First-principles data

gas-phase EI fragmentation pathway TiHCl2 + e⁻ → TiCl2 + H⁺ + 2e⁻ | ωB97M-V//ωB97X-D3(BJ) (remark: not checked against measurements) | thermochemical onset at 0 K: 15.87 eV
the gas-phase dissociative ionization e⁻ + GaH(NH2) → GaH⁺ + NH2 + 2 e⁻ | PBE0-D3(BJ)//ωB97X-D3(BJ) (remark: not checked against measurements) | thermochemical onset at 0 K: 10.55 eV
the gas-phase dissociative ionization e⁻ + Al(O2CH)3 → Al(O2CH)2 + O2CH⁺ (rearranged) + 2 e⁻ | B2GP-PLYP-D3(BJ)//ωB97X-D3(BJ) (remark: not checked against measurements) | thermochemical onset at 0 K: 13.48 eV
gas-phase ion-pair formation e⁻ + BMe(OMe)2 → B(OMe)2⁺ + CH3⁻ + e⁻ | PBE0-D3(BJ)//ωB97X-D3(BJ) (remark: not checked against measurements) | thermochemical onset at 0 K: 10.56 eV